{"formula": "Ga2AlPSb2", "sg": "I-4m2", "xc": "DD-PBE0", "calculated widest gap near the Fermi level [eV]": 0.895, "calculated gap between filled and empty levels [eV]": 0.895}
{"formula": "In₃Bi₂SbTe₉", "case": "sheet", "xc": "GGA-PBEsol", "calculated widest gap near the Fermi level [eV]": 0.245, "calculated gap between filled and empty levels [eV]": 0.245}